formula & symmetry & case & functional & remark & result \\
\hline
amorphous In$_2$O$_3$ & - & In atom (neighbours O at 2.16, 2.16, 2.17 and 2.17 Å; nearest metal In at 3.14 Å; 1.96 Å from the defect) with the most spin in its sphere at an O vacancy (charge +1; the missing O was bonded to 3 In; nearest metals In at 2.0 Å, In at 2.1 Å, In at 2.5 Å, In at 3.4 Å and In at 3.7 Å) & HSE06 on r²SCAN geometries & a learned potential made the glass; this form is never the stable one in HSE06 & s-orbital spin population in the atom's PAW sphere 0.075 electrons; n$_p$↑ − n$_p$↓ within the atomic PAW sphere 0.062 electrons; net spin of d character in the atom's projector augmented-wave sphere 0.007 electrons \\
reaction SiN(CH$_3$)$_2$(a) → N(CH$_3$)$_2$(a) + Si(a) on Mo$_3$Si(110) (Si termination) & - & - & harmonic transition-state theory on optB88-vdW//rev-vdW-DF2 & the same calculation in rev-vdW-DF2 missed its lab check on barriers & log10 k$_{fwd}$ (s⁻¹) at 200 °C 11.6; log10 k$_{fwd}$ (s⁻¹) at 300 °C 12.0; log10 k$_{fwd}$ (s⁻¹) at 400 °C 12.2; log₁₀(k_−1/s⁻¹), reverse step, per site with θ = 1 for each reacting adsorbate, T = 300 °C 10.9 \\
clean Ge(111) 2×2 surface with Ge adatoms & - & reaction Si2H6(g) → SiH3* + SiH3* (dissociative adsorption; SiH3 goes to the Ge adatom and SiH3 to the Ge rest atom) at an adatom and the nearest rest atom (bare Ge and bare Ge), lateral cell area of 1.66 nm² & HSE06-D3(BJ)//r²SCAN+rVV10 & not checked against measurements & E$_{ads}$ before reaction (negative = bound) -0.54 eV; reaction energy ΔE, separated reactants → product -1.55 eV \\
the reaction cyclo[C(CHC)CHCHCHCHCH]* + O* → cyclo[C(CHC)CHCCHCHCH]* + OH* on Ru(0001) & - & - & rev-vdW-DF2 & this method missed its lab check & transition-state energy relative to the separately adsorbed reactants 1.78 eV \\
the gas-phase dissociative ionization e⁻ + YH(NHMe)2 → Y(NHMe)2⁺ + H + 2 e⁻ & - & - & B2GP-PLYP-D3(BJ)//ωB97X-D3(BJ) & not checked against measurements & thermodynamic energy threshold E$_{thr}$ at 0 K 8.23 eV \\
bare (110)-oriented NiAl surface & - & recoil ejection of Al from the surface, kick along the outward normal to the Al atom, which has 6 Al-Ni and 4 Al-Al bonds to the surface and is outermost, 0.92 nm² cell at 0 K, one trajectory after a recoil of 6.623 eV & r²SCAN molecular dynamics & - & upward displacement of the Al atom at 72.89 fs 3.56 Å; upward displacement of the Al atom at 87.97 fs 4.01 Å \\
an isolated pair of neutral Cd and Au atoms & - & lowest electronic state found, relative to the separate atoms & scalar-relativistic Hartree-Fock & not checked against measurements & interaction energy at a separation of 0.9 Å 487.8 eV; interaction energy at a separation of 1 Å 312.0 eV; interaction energy at a separation of 1.1 Å 203.5 eV; interaction energy at a separation of 1.2 Å 134.1 eV; interaction energy at a separation of 1.3 Å 89.90 eV; interaction energy at a separation of 1.4 Å 59.92 eV \\
non-crystalline In–Ga–Zn oxide with [In]:[Ga]:[Zn] = 3:2:1 & - & O atom (bonded to 2 In and 2 Ga; 3.69 Å from the defect) at an O vacancy holding one H (charge +1; as H on metal; the missing O was bonded to 3 In and 1 Ga; nearest metals In at 1.9 Å, In at 2.2 Å, In at 2.6 Å, Ga at 2.7 Å and In at 3.8 Å) & HSE06 on r²SCAN geometries & such values missed their lab check; a learned potential made the glass & ¹⁷O QCC (C_Q) 2.43 MHz \\
the gas-phase reaction Ru(EtCp)Et(CO)2 → Ru(EtCp)H(CO)2 + C2H4 & - & - & PBE0-D3(BJ) & - & absolute value of the TS imaginary frequency 487 cm-1; internuclear distance of the partially broken C-H bond in the activated complex 1.737 Å; internuclear distance of the partially broken Ru-C bond in the activated complex 2.156 Å; Ru···H separation in the TS structure for the nascent bond 1.636 Å \\
a-SiO$_2$ with a surface OH coverage of 4.1 per nm² & - & reaction O-H* + WCl5 → O-WCl4* + HCl at a full inhibitor layer of (dimethylamino)trimethylsilane (bound by SiMe3(NMe2) + H* → SiC3H9* + C2H7N; 2.8 per nm²), less one molecule per cell,, at a gas pressure of 10 Pa, in a 1.45 nm² simulation cell & transition-state theory on HSE06-D3(BJ)//r²SCAN+rVV10 & not checked against measurements; from a constrained structure, not a true saddle; one patch of a glass that a learned potential made; the slab has a lower form; with estimated vibrations & Arrhenius parameter E$_a$ for the rate constant from the adsorbed state at 400 °C 0.77 eV; log k (base 10, k in s⁻¹) for the surface reaction from the adsorbed state at 400 °C 7.4; log10(k$_{rev}$/s⁻¹) at 400 °C 10.3; lg of the reactive collision probability at the surface at 400 °C -3.0 \\
[Mn(NH$_2$OH)(H$_2$O)$_5$]²⁺ complex in water & - & octahedral, sextet, ligand bound by 1 O on N, protonated at amine N; ligand, in any protonation state: hydroxylamine & B3LYP-D4/C-PCM with no outer waters & - & highest harmonic vibrational frequency 3832 cm-1 \\
zinc-blende InP & F-43m & Cr on In's site & DD-RSH-CAM & may be too deep; this method missed its lab check on levels & ZPL energy for electron capture by the 0 charge state 0.87 eV \\
reaction Zr(NCO)$_4$(g) → Zr(NCO)$_3$(g) + NCO(g) & - & - & r²SCAN-D4//ωB97X-D3(BJ) & not checked against measurements & bond dissociation energy (BDE) at 0 K 5.07 eV \\
silicon (001)-2x1 passivated with hydrogen except at the sites involved & - & reaction SnH3* + H* → SnH2* + H2(g) (elimination from an adsorbed fragment; the group's H leaves with the other site's H) at the two atoms of one dimer (Ge-SnH3 and Ge-H), lateral cell size 2.36 nm² & HSE06-D3(BJ)//r²SCAN+rVV10 with a ωB97M-V cluster correction & not checked against measurements; the path's product lies well above the lowest & E(separated products) − E(initial state) 1.89 eV; reaction energy (to the adsorbed products, before desorption) 1.74 eV; energy change on desorption of the product molecule (adsorbed → gas) 0.15 eV \\
the gas-phase reaction SiBr → Si + Br & - & - & a collision-limit estimate on ωB97M-V//PBE0-D3(BJ) & not checked against measurements & upper limit of log10 k∞ (k∞ in s⁻¹) at 200 °C -24.8; upper limit of log10 k∞ (k∞ in s⁻¹) at 300 °C -17.9; upper limit of log10 k∞ (k∞ in s⁻¹) at 400 °C -13.1 \\
the gas-phase abstraction Ni(acac)2 + OH → Ni(CH3C(O)CHC(CH2)O)(acac) + H2O & - & acac: acetylacetonate & PBE0-D3(BJ)//ωB97X-D3(BJ) & the same calculation in ωB97M-V missed its lab check on activation energies; a ground state's spin is unsure & enthalpy change from separated reactants to the quartet-path TS at 298 K -7.0 kJ mol⁻¹ \\
O vacancy in a TaN(001)/amorphous HfO$_2$/TaN(001) stack & - & in a-HfO$_2$, 7.7 Å from the outermost atomic plane of the electrode at interface 1, coordinated by 4 Hf, 8.0×10¹³ cm⁻² & r2SCAN & one site in one model; only metastable here & charge state q(E$_F$ = E$_F$,electrode) 0.00 e; Bader electron transfer from the defect to the electrode 0.00; shortest cross-vacancy Hf-Hf distance 3.01 Å \\
C1 Pb1 Zr2 & P6$_3$/mmc, No. 194 & at the r2SCAN equilibrium geometry & LAK + Boltzmann transport with a constant relaxation time & the same calculation in r2SCAN missed its lab check on Hall coefficients for a constant mean free path; so anisotropic that a polycrystal's value can lie far from the mean & weak-field ordinary Hall coefficient at 295 K with the magnetic field along the a axis -5.85 ×10⁻¹⁰ m³/C; R$_H$ (ordinary, B → 0, B ∥ c, T = 295 K, negative if electron-like) -1.65 ×10⁻¹⁰ m³/C; low-field ordinary Hall constant at 295 K, averaged over field directions (positive if hole-like) -4.45 ×10⁻¹⁰ m³/C \\
slab model of the tetragonal Hf$_{0.5}$Zr$_{0.5}$O$_2$ (001) surface (P42/nmc, free-standing, 6 cation layers) & - & Miller indices referred to a 3.6 × 3.6 × 5.2 Å cell, alternating Hf and Zr planes, 1 O adsorbed as peroxide per 26 Å² cell on each surface & r²SCAN+rVV10 & not checked against measurements & interlayer relaxation between cation layers 1 and 2 relative to the bulk (numbered from the surface, averaged over both faces) 0.4 %; interlayer relaxation between cation layers 2 and 3 relative to the bulk (numbered from the surface, averaged over both faces) 0.5 %; interlayer relaxation between cation layers 3 and 4 relative to the bulk (numbered from the surface, averaged over both faces) 0.4 % \\
bare TiN(100) & - & MoO2Cl2 adsorbed on a full inhibitor layer of acetylacetone (enol) (bound by Hacac → C5H7O2* + ½ H2; 3.4 per nm²), less one molecule per cell,, 1.78 nm² cell & r²SCAN+rVV10 & not checked against measurements; it binds more strongly between the inhibitors; the adsorbed precursor is ionized, so this holds only at about one per cell & E$_{ads}$ of the molecule (negative = bound) -1.14 eV \\
Ga-substituted Al$_{0.67}$Sc$_{0.33}$N in the zinc blende structure, with a Ga cation site fraction of 8.33% & - & zero external stress, random alloy modelled by one Al$_{28}$Sc$_{16}$Ga$_4$N$_{48}$ SQS & PBEsol & not checked against measurements & relative energy with respect to the wurtzite phase 91.1 meV per formula unit \\
monoclinic P21/c Hf$_{0.5}$Zr$_{0.5}$O$_2$ with 6.25% cation-site La doping and 1.56% of O sites vacant for charge compensation & - & coherent with the (111) plane of the polar phase at +1% biaxial strain, in its own most stable orientation, one SQS supercell (Hf$_{15}$Zr$_{15}$La$_2$O$_{63}$) & r2SCAN & not checked against measurements & direction-averaged clamped-strain static permittivity 20.8; ε$_⊥$ at constant strain (long axis ≈55°, twofold axis ≈55° to the film normal, normal within the obtuse monoclinic angle) 22.0; average high-frequency dielectric constant ε$_∞$ 4.84; smallest eigenvalue of the static ε$_r$ tensor at zero strain change 18.1; intermediate principal clamped static permittivity ε^S 21.6; highest principal static k value at fixed strain 22.7 \\
gas-phase dissociative ionization e⁻ + Ta(NtBu)F3 → Ta(NtBu)F2⁺ + F + 2 e⁻ & - & - & r²SCAN-D4//ωB97X-D3(BJ) & not checked against measurements & thermodynamic energy threshold E$_{thr}$ at 0 K 14.32 eV \\
surface reaction CH$_3$CH$_2$CHC(ads) → CH$_3$CHCHC(ads) + H(ads) on ScSi(010) with mixed Sc/Si termination (c < a < b) & - & - & harmonic transition-state theory on RPBE//rev-vdW-DF2 & the program warned about an electronic state & log10 k$_{fwd}$ (s⁻¹) at 200 °C 5.2; log10 k$_{fwd}$ (s⁻¹) at 300 °C 6.6; log10 k$_{fwd}$ (s⁻¹) at 400 °C 7.6; log₁₀(k_−1/s⁻¹), reverse step, per site with θ = 1 for each reacting adsorbate, T = 300 °C 5.0 \\
decomposition of surface-bound IrH(CO)$_2$ to surface-bound Ir(CO)$_2$ and hydrogen adatom on Ir(111) & - & - & harmonic transition-state theory on rev-vdW-DF2 & this method missed its lab check on barriers & log10 k$_{fwd}$ (s⁻¹) at 200 °C 10.9; log10 k$_{fwd}$ (s⁻¹) at 300 °C 11.2; log10 k$_{fwd}$ (s⁻¹) at 400 °C 11.4; log₁₀(k_−1/s⁻¹), reverse step, per site with θ = 1 for each reacting adsorbate, T = 300 °C 11.2 \\
PbTiO$_3$ in its perovskite form & - & (001) film at +1% biaxial strain, space group Amm2, pseudocubic axes a ≤ b, single domain at 0 K and fixed strain & PBEsol & the same calculation in r2SCAN+rVV10 missed its lab check; the cell is polar, so this may be a frozen ferroelectric's response & min. principal dielectric constant (static) 29.2; intermediate principal static dielectric constant 172; max. principal static k-value 401 \\
reaction MnS(g) → Mn(g) + S(g) & - & - & CCSD(T)//ωB97X-D3(BJ) & not checked against measurements & bond dissociation energy (BDE) at 0 K 2.79 eV \\
electron-induced heterolytic cleavage SnH$_3$F → SnH$_3$⁺ + F⁻ in the gas phase & - & - & CCSD(T)//ωB97X-D3(BJ) & not checked against measurements & thermodynamic energy threshold E$_{thr}$ at 0 K 9.33 eV \\
SiBr$_4$* on tetragonal MoSi$_2$(110) (Mo/Si termination) & - & - & rev-vdW-DF2 & this method missed its lab check & adsorption energy (negative values indicate binding) -2.52 eV; formation energy w.r.t. HBr(g) + SiH$_4$(g) + H$_2$(g) -5.51 eV \\
gas-phase reaction AsCl2(NMe2) → AsCl2 + NMe2 & - & - & a collision-limit estimate on PBE0-D3(BJ) & not checked against measurements & upper limit of log10 k∞ (k∞ in s⁻¹) at 200 °C -7.1; upper limit of log10 k∞ (k∞ in s⁻¹) at 300 °C -2.6; upper limit of log10 k∞ (k∞ in s⁻¹) at 400 °C 0.7 \\
4H-SiC & P6$_3$mc, No. 186 & H$_{i}$–C$_{i}$ complex, 4H polytype, charge 0, Cs symmetry, local vibrational mode: the 2nd highest of 7, a bend or wag of H across its bond to C & RPBE at r²SCAN's lattice & - & harmonic frequency 1434 cm-1 \\
O vacancy decorated with 2 H atoms near the amorphous HfO$_2$/amorphous InGa$_3$Zn$_2$O$_8$ interface & - & 1.0 Å into the a-HfO$_2$ from interface 1 & HISS & one site in one model; shallow levels aren't counted; the passivant doesn't stay bonded at the defect; includes a wider rearrangement of the stack & q(E$_F$ = E$_{VBM}$), a-InGa$_3$Zn$_2$O$_8$ 4 e; equilibrium defect charge in the n-type limit, E$_F$ = E$_C$ of amorphous InGa$_3$Zn$_2$O$_8$ 2 e \\